Computed values

crystal, space group, system, functional, remark, result
ordered TaAs0.4P0.6, P-6m2, "neutral Ta monovacancy (site 3 of 3), 30-atom host supercell", PBEsol, -, mean density of states in a window of roughly ±0.4 eV centred on EF 0.494 states/eV per atom
AuAg2GeSe4, I-4, -, r2SCAN, -, mean density of states in a window of roughly ±0.4 eV centred on EF 0.504 states/eV per atom
Nb-Ru-Rh-Al compound Nb4RuRhAl6, P-3m1, -, LDA (VWN), "doubtful: the average over energy may be far from the value at the Fermi level itself, and can even change the other way", mean density of states in a window of roughly ±0.4 eV centred on EF 0.617 states/eV per atom
Lu-Tl compound Lu5Tl3, P6_3/mcm, "neutral Tl monovacancy, 32-atom host supercell", WC, -, mean density of states in a window of roughly ±0.4 eV centred on EF 0.973 states/eV per atom
Ta3W4N7 (tantalum tungsten nitride), P-6m2, "N-site C (site 4 of 4), 4.76% C substitution", r2SCAN+SOC, -, mean density of states in a window of roughly ±0.4 eV centred on EF 0.381 states/eV per atom
Zr-Au-Ag compound Zr2AuAg, I4/mmm, -, r2SCAN+SOC, -, mean density of states in a window of roughly ±0.4 eV centred on EF 0.936 states/eV per atom
YRuAl11, C2/m, "Sc substituting for Y, 1 in 4", r2SCAN+SOC, -, mean density of states in a window of roughly ±0.4 eV centred on EF 0.398 states/eV per atom
ordered Ta0.125Nb0.875P, Cmm2, "neutral Nb monovacancy (site 1 of 4), 32-atom host supercell", PBEsol, -, mean density of states in a window of roughly ±0.4 eV centred on EF 0.420 states/eV per atom
Fe-Ni-Ga compound Fe2NiGa, P4/mmm, "neutral Fe-on-Ga antisite defect, 32-atom host supercell", r2SCAN, -, mean density of states in a window of roughly ±0.4 eV centred on EF 0.626 states/eV per atom; degree of spin polarisation around EF -54.87 %; total spin moment ms of the cell 46.7 μ_B; maximum site-projected spin moment 2.892 μ_B
Ta2IrB2 (tantalum iridium boride), P4/mbm, -, r2SCAN, -, mean density of states in a window of roughly ±0.4 eV centred on EF 0.449 states/eV per atom
Mo3Al8, C2/m, -, MGGAC, -, mean density of states in a window of roughly ±0.4 eV centred on EF 0.156 states/eV per atom
Sr-In-Bi compound SrInBi2, P4/mmm, "neutral In monovacancy, 32-atom host supercell", LDA, -, mean density of states in a window of roughly ±0.4 eV centred on EF 0.498 states/eV per atom